First-principles data

DFT-LDA predicts that a (11-20)-oriented surface of Ga<sub>2</sub>NAs in #160 (7.3 Å thick) has a theoretical E<sub>g</sub> of 0.44 eV.
SevenNet-0 (machine-learned potential) gives a (11-20)-oriented surface of rhombohedral NaNbO<sub>3</sub> in #161 (11.0 Å thick) a surface energy per unit area of 0.75 J m⁻².
optB86b-vdW predicts that a (110)-oriented surface of thortveitite-type In<sub>2</sub>Ge<sub>2</sub>O<sub>7</sub> (10.6 Å thick) (remark: doubtful: it includes the strain energy of another functional's geometry) has a surface energy per unit area of 1.04 J m⁻².
PBE+D3 predicts that berndtite (SnS<sub>2</sub>) in #164 has a mean atomic volume of 23.2 Å^3/atom.